Q: What does r2SCAN give for an orthorhombic Be<sub>2</sub>NiO<sub>3</sub>(1 0 0) slab (space group #36)?
A: The γ<sub>surf</sub> is 1.09 J/m^2.

Task: estimate the an optimally tuned hybrid (PBE-based, with a spin-orbit correction) result for triclinic Sr<sub>2</sub>Br<sub>3</sub>F<sub>13</sub> (space group #2).
Answer: calculated E<sub>g</sub>^dir − E<sub>g</sub> (optimally tuned hybrid) 0.00 eV

Q: What does r2SCAN give for tetragonal Y<sub>2</sub>O<sub>2</sub>Se (space group #139)?
A: The K<sub>0</sub> is 91 GPa.

Task: estimate the r2SCAN+U result for Mg2CrTa2O8 (space group P-1).
Answer: ΔE<sub>f</sub> -2.97 eV atom⁻¹

Q: What does r2SCAN give for Sr3Mg2CdZn3Sb6 (space group P31m)?
A: The K<sub>0</sub> is 44 GPa.

Task: estimate the r2SCAN+rVV10 result for a tetragonal AcI<sub>2</sub>(0 0 1) slab (space group #139).
Answer: γ<sub>surf</sub> 0.14 J/m^2

Task: estimate the HSE06 result for cubic NaMg<sub>3</sub>NbAs<sub>4</sub> (space group #215).
Answer: calculated minimum direct band gap 2.20 eV

Task: estimate the r2SCAN+U result for ZnNiPdO4 (space group P4122).
Answer: shear modulus of elasticity 63 GPa and elastic modulus 169 GPa